Simulation summary

| compound | symmetry | theory | calculated bandgap [eV] |
|---|---|---|---|
| CaMgAgGa | F-43m | DFT-r2SCAN | 0.0 |